With transition-state theory on RPBE//r2SCAN+rVV10, we obtain for the etch step (*Si)2(*SiCl)CCl + HCl(g) → (*Si)(*SiCl)CHCl + *SiCl (HCl breaking the C-Si back bond; C in place of the reacting Si atom) on Si(100)-(2×1), with one Cl on each dimer atom (1.18 nm² cell) (remark: r2SCAN+rVV10 missed its lab check on barriers; a higher saddle may lie on the way) a log10 of the rate of crossing the barrier in s⁻¹ (from the gas at 1 Torr, per free site, 25 °C) of -38.8, a log10 of the rate of crossing the barrier in s⁻¹ (from the gas at 1 Torr, per free site, 250 °C) of -21.0 and a log10 of the rate of crossing the barrier in s⁻¹ (from the gas at 1 Torr, per free site, 600 °C) of -11.4.
With transition-state theory on rev-vdW-DF2//r2SCAN+rVV10, we obtain for the etch step (*O)SiF3 + CHF3(g) → *OCHF2 + SiF4(g) (CHF3 breaking the last Si-O back bond; once the site has reacted with 2 HF) on (101) surface of α-cristobalite SiO₂ with a single-silanol density of 4.9 nm⁻² (periodic slab with a lateral area of 1.63 nm²) (remark: r2SCAN+rVV10 missed its lab check on barriers) a log10 of the rate of crossing the barrier in s⁻¹ (from the gas at 1 Torr, per free site, 25 °C) of -37.2, a log10 of the rate of crossing the barrier in s⁻¹ (from the gas at 1 Torr, per free site, 250 °C) of -21.4, a log10 of the rate of crossing the barrier in s⁻¹ (from the gas at 1 Torr, per free site, 600 °C) of -12.7, a log10 of the rate constant of crossing the barrier in s⁻¹ (from the adsorbed state, 25 °C) of -31.4, a log10 of the rate constant of crossing the barrier in s⁻¹ (from the adsorbed state, 250 °C) of -13.7 and a log10 of the rate constant of crossing the barrier in s⁻¹ (from the adsorbed state, 600 °C) of -4.2.
With transition-state theory on r2SCAN+rVV10, we obtain for the reaction Si2H6(g) → Si2H5* + H* (dissociative adsorption) at the two atoms of one dimer (bare Ge and bare Ge) on bare Ge(001)-(2×1) surface, biaxial strain +1.5% (2.64 nm² slab cell) (remark: this method missed its lab check on barriers) a log10 of the rate of crossing the barrier in s⁻¹ (from the gas at 1 Torr, per free site, 300 °C) of 2.0, a log10 of the rate of crossing the barrier in s⁻¹ (from the gas at 1 Torr, per free site, 400 °C) of 2.0, a log10 of the rate of crossing the barrier in s⁻¹ (from the gas at 1 Torr, per free site, 500 °C) of 1.9, a log10 of the rate constant of crossing the barrier in s⁻¹ (from the adsorbed state, 300 °C) of 8.4, a log10 of the rate constant of crossing the barrier in s⁻¹ (from the adsorbed state, 400 °C) of 8.9 and a log10 of the rate constant of crossing the barrier in s⁻¹ (from the adsorbed state, 500 °C) of 9.4.
Calculations on the reaction SiHCl3(g) → SiHCl2* + Cl* (dissociative adsorption) at the two atoms of one dimer (bare Ge and bare Ge) on H-terminated Si(001)-(2×1) except at the reaction site (2.36 nm² slab cell) with transition-state theory on rev-vdW-DF2//r2SCAN+rVV10 (remark: r2SCAN+rVV10 missed its lab check on barriers) yield a log10 of the rate of crossing the barrier in s⁻¹ (from the gas at 1 Torr, per free site, 400 °C) of 0.2, a log10 of the rate of crossing the barrier in s⁻¹ (from the gas at 1 Torr, per free site, 600 °C) of 0.5, a log10 of the rate of crossing the barrier in s⁻¹ (from the gas at 1 Torr, per free site, 800 °C) of 0.7, a log10 of the rate of crossing the barrier in s⁻¹ (from the gas at 1 Torr, per free site, 1000 °C) of 0.8, a log10 of the rate constant of crossing the barrier in s⁻¹ (from the adsorbed state, 400 °C) of 8.7 and a log10 of the rate constant of crossing the barrier in s⁻¹ (from the adsorbed state, 600 °C) of 9.3.